Q: What does a collision-limit estimate on CCSD(T)//PBE0-D3(BJ) give for the gas-phase reaction GaH2F → GaHF + H (remark: not checked against measurements)?
A: The upper limit of log10 k∞ (k∞ in s⁻¹) at 200 °C is -20.1, the upper limit of log10 k∞ (k∞ in s⁻¹) at 300 °C is -13.6 and the upper limit of log10 k∞ (k∞ in s⁻¹) at 400 °C is -9.1.